Ru in P63/mmc, in biaxial tension in (11-20), equal strains in the plane, free along its normal
functional: DFT (r2SCAN)
remark: not checked against measurements; approximate; only a few wavevectors were tested
soft-phonon-limited theoretical strength (true stress): 34.6 GPa
nominal biaxial strain at the first lattice instability: 6.6 %

HfSi2 in Cmcm, C49 structure, axes c < a < b, in tension along [100], other stresses relaxed
functional: DFT (r2SCAN)
remark: not checked against measurements; approximate; only a few wavevectors were tested
soft-phonon-limited theoretical strength (true stress): 17.1 GPa
critical engineering tensile strain ε_c for the first lattice instability: 10.2 %

Al3Nb in I4/mmm, D022 structure, in uniaxial strain normal to (100), lateral lattice held
functional: DFT (r2SCAN)
remark: not checked against measurements; approximate; only a few wavevectors were tested
soft-phonon-limited theoretical strength (true stress): 29.9 GPa
critical engineering tensile strain ε_c for the first lattice instability: 17.9 %